CoLa4Pd [P2/m, No. 10] by WC (remark: doubtful: it includes the strain energy of another functional's geometry) => energy of mixing from La2Pd and La2Co in the R-3m structure -13.70 meV/atom
La6NOSn2 [Fm-3m, No. 225], F-on-O substitution, 1 in 4 by DFT (r2SCAN) => density of states within about 0.4 eV of the Fermi level 0.803 states/eV per atom
Ga2Mg3O8Sn [Cm, No. 8], neutral O monovacancy (site 2 of 8), 28-atom cell by hybrid DFT (HSE06) => computed widest gap near the Fermi level 2.065 eV, computed gap between filled and empty levels 2.065 eV
(010) AgBi2FS3 surface [P2_1/m, No. 11], 3.9 Å film by r2SCAN+D4 => ionization potential 5.69 eV
HLi2PS4 [P1, No. 1] by SG4 => formation energy -0.62 eV/atom
(110) GeMo2Si3 surface [P4mm, No. 99], 4.6 Å film by DFT-PBEsol => work function 4.35 eV
O6Pt2Sn [C2/m, No. 12], nanosheet, 2 layers by r2SCAN+D3(BJ)-ATM (remark: doubtful) => electron effective mass 1.08 m_e
Pt2CuAl [P4/mmm] by HSE12s => density of states within about 0.4 eV of the Fermi level 0.185 states/eV per atom
Ni3Sn [I4/mmm, No. 139], Pb-on-Sn substitution, 1 in 8 by DFT (r2SCAN) => density of states within about 0.4 eV of the Fermi level 0.924 states/eV per atom
(10-10) BaBi3Ti surface [P6_3/mmc, No. 194], 19.5 Å film by hybrid DFT (HSE06) => density of states within about 0.2 eV of the Fermi level 0.453 states/eV per atom
(100) NbRu3 surface [I4/mmm, No. 139], 3.8 Å film by r2SCAN+SOC => work function 4.18 eV
YNb2Ru3 [P4/mmm], (110) surface, 6.7 Å film by DFT (r2SCAN) => surface energy 2.01 J/m2
La3S8Y5 [R-3m, No. 166] by DFT (r2SCAN) => density of states within about 0.4 eV of the Fermi level 0.483 states/eV per atom
Hf5C4N [C2/m] by optB88-vdW => density of states within about 0.4 eV of the Fermi level 0.157 states/eV per atom
HoVO4 [I41/amd], (100) surface, 7.1 Å film by PBEsol+U+SOC => electron affinity 4.06 eV
BaUTe4 [C2/m] by DFT-PBEsol => shortest distance between two atoms 2.809 Å
Ba3Fe2O9Ru [P-3m1, No. 164], Re-on-Fe substitution, 1 in 4 by hybrid DFT (HSE06) (remark: doubtful) => net spin moment of the cell 19 μB, largest spin moment on one atom 4.192 μB
CaCl2Cs2I2 [I4/mmm, No. 139], S-on-Cl substitution, 1 in 10 by hybrid DFT (HSE06) => lattice constant a 5.525 Å, lattice constant c 19.33 Å, mean distance from the doped site to its 2 nearest neighbours 2.790 Å, change in volume per atom 0.385 %
Al7RhRu6 [P4/mmm, No. 123], Ni-on-Ru substitution (site 3 of 3), 16.7% Ni by optPBE-vdW => density of states within about 0.4 eV of the Fermi level 0.633 states/eV per atom
BaCuSF [P4/nmm], (100) surface, 8.1 Å film by DFT (r2SCAN) => electron affinity 1.59 eV
LiNbO3-type ZnGeO3 [R3c] by rigid-ion Morse (force field) => elastic constant C44 112.0 GPa, Poisson's ratio (Hill average) 0.278, longitudinal speed of sound in a polycrystal 7.825 km/s, transverse speed of sound in a polycrystal 4.340 km/s, elastic Debye temperature 680.9 K
Na2CdSiSe4 [I-4] by OFR2 (remark: doubtful: it includes the strain energy of another functional's geometry) => formation energy -0.82 eV/atom
(110) AlCuHfRh surface [F-43m, No. 216], 6.6 Å film by optPBE-vdW (remark: doubtful: it includes the strain energy of another functional's geometry) => surface energy 1.66 J/m2
(0001) Mo2Ti surface [P-3m1, No. 164], 8.3 Å film by r2SCAN+rVV10+SOC => density of states within about 0.2 eV of the Fermi level 1.024 states/eV per atom